First-principles data

| Crystal | Case | Functional | Remark | Energy of the highest filled state with respect to the polar Pca2_1 phase's, with the anions as the alignment reference [eV] | ΔE_C relative to the polar Pca21 phase (aligned at the anions) [eV] |
|---|---|---|---|---|---|
| monoclinic (P21/c) HfO2 with Al on 12.5% of the cation sites and compensating vacancies on 3.12% of the O sites, with the dopants filling adjacent cation planes in turn, normal to the polar phase's a axis | Hf₂₈Al₄O₆₂ cell at its equilibrium lattice parameters | HSE06 on r²SCAN+rVV10 geometries | not checked against measurements | 0.12 | -0.05 |
| monoclinic (P21/c) HfO2 with Sc on 3.12% of the cation sites and F on 1.56% of the anion sites | stress-free, one quasi-random Hf31ScO63F cell | HSE06 on r²SCAN+rVV10 geometries | not checked against measurements | 0.03 | -0.36 |
| antipolar orthorhombic (Pbca) HfO2 with Al on 6.25% of the cation sites and F on 3.12% of the anion sites | stress-free, one quasi-random Hf30Al2O62F2 cell | HSE06 on r²SCAN+rVV10 geometries | not checked against measurements | 0.09 | -0.17 |
| Co-doped tetragonal (P42/nmc) Hf₀.₅Zr₀.₅O₂ with Co on 6.25% of cation sites and compensating vacancies on 3.12% of O sites | zero stress, one Hf₁₅Zr₁₅Co₂O₆₂ special quasirandom structure (SQS) | HSE06 on r²SCAN+rVV10 geometries | not checked against measurements | -0.18 | 0.45 |
| aluminum–gadolinium co-doped tetragonal ZrO₂ (P42/nmc), on 3.12% and 3.12% of cation sites respectively, with 1.56% of O sites vacant as compensation | zero stress, one Zr₃₀AlGdO₆₃ special quasirandom structure (SQS) | HSE06 on r²SCAN+rVV10 geometries | not checked against measurements; 4f levels left out | -0.08 | 0.29 |
| monoclinic (P21/c) Hf0.5Zr0.5O2 with La on 6.25% of the cation sites, Ga on 6.25% of the cation sites and compensating vacancies on 3.12% of the O sites | stress-free, one quasi-random Hf14Zr14La2Ga2O62 cell | HSE06 on r²SCAN+rVV10 geometries | not checked against measurements | -0.03 | 0.39 |
| monoclinic (P21/c) HfO2 with La on 12.5% of the cation sites, Ti on 6.25% of the cation sites and compensating vacancies on 3.12% of the O sites | stress-free, one quasi-random Hf26La4Ti2O62 cell | HSE06 on r²SCAN+rVV10 geometries | not checked against measurements; the polar phase is strongly distorted | 0.17 | 0.13 |
| orthorhombic antipolar HfO₂ (space group No. 61, Pbca) containing iron on 18.8% of its cation sites and charge-balancing oxygen vacancies on 4.69% of its O sites | zero stress, one Hf₂₆Fe₆O₆₁ special quasirandom structure (SQS) | HSE06 on r²SCAN+rVV10 geometries | not checked against measurements | 0.11 | 0.14 |